{"formula": "trinickel silicide", "sg": "Pm-3m", "case": "Mg dissolved, rich limits set by the pure elements or spontaneous vacancies, ignoring other compounds", "xc": "optB86b-vdW on r2SCAN geometries", "remark": "the same calculation in r2SCAN missed its lab check; this route is in doubt", "equilibrium activation energy of diffusion by Ni vacancies, from its most stable site (Ni-rich) [eV]": 3.44, "equilibrium activation energy of diffusion by Ni vacancies, from its most stable site (Si-rich) [eV]": 1.82}